Simulation summary

- ZrO2, sheet: DFT-LDA in-plane ⟨Y_2D⟩ 164.5 N/m